Simulation summary

[r2SCAN meta-GGA] amorphous indium gallium zinc oxide with an atomic ratio of In:Ga:Zn = 1:2:1, O atom (neighbours Zn at 1.94 Å (which has 4 O), Ga at 1.98 Å (5 O), Zn at 2.08 Å (4 O), Ga at 2.15 Å (5 O); 2.52 Å from the defect) at an O vacancy (charge +2; the missing O was bonded to 1 In and 2 Zn; nearest metals Zn at 2.0 Å, In at 2.0 Å, Zn at 2.1 Å, Ga at 3.5 Å and In at 3.7 Å) (remark: not checked against measurements; a learned potential made the glass; includes a lasting rearrangement of the glass; without the cell's charged background, about 0.2 eV higher per unit of positive charge; with the core hole its sign may differ): initial-state O 1s binding energy relative to the average for oxygen in the defect-free film = 0.51 eV, initial-state O 1s core-level binding energy shift relative to the same atom in the defect-free structure = 0.89 eV